According to DFT-r2SCAN, the (1 1 0) face of quadruple perovskite SmCu3Mn4O12 (Im-3) has an O adsorption energy (r2SCAN) of 1.713 eV, an E_ads of OOH (r2SCAN) of 2.88 eV and a r2SCAN adsorption energy of O relative to that of OOH of -1.17 eV. At the DFT-r2SCAN level, the (130) surface of Nb3CP (Cmcm) (slab: large) shows an O adsorption energy (r2SCAN) of -2.008 eV. At the DFT-r2SCAN level, the (0 0 1) face of YZr4N5 (I4/m) shows an O adsorption energy (r2SCAN) of -1.386 eV. At the DFT-r2SCAN level, the (2 1 0) face of VNiGe (Pnma) shows an O adsorption energy (r2SCAN) of -0.84 eV, a C adsorption energy (r2SCAN) of 2.29 eV and a difference in adsorption energies (C minus O) at the r²SCAN level of 3.122 eV. According to DFT-r2SCAN, the (100) surface of PdSbTe (P213) has an O adsorption energy (r2SCAN) of 1.39 eV, an E_ads of CO (r2SCAN) of -0.46 eV and a r2SCAN adsorption energy of O relative to that of CO of 1.849 eV. According to DFT-r2SCAN, the (0 0 1) face of Pt5ZnP (P4/mmm) has an O adsorption energy (r2SCAN) of 0.048 eV, an E_ads of OOH (r2SCAN) of 3.02 eV and a r2SCAN adsorption energy of O relative to that of OOH of -2.97 eV. At the DFT-r2SCAN level, the (10-11) face of Y3Pd2 (R-3) shows an O adsorption energy (r2SCAN) of -3.84 eV, an E_ads of CO (r2SCAN) of -3.24 eV and a r2SCAN adsorption energy of O relative to that of CO of -0.60 eV. According to DFT-r2SCAN, the (0001) face of Pt2In3 (P-3m1) (slab: large) has an O adsorption energy (r2SCAN) of 1.24 eV, an E_ads of CO (r2SCAN) of -0.54 eV and a r2SCAN adsorption energy of O relative to that of CO of 1.773 eV.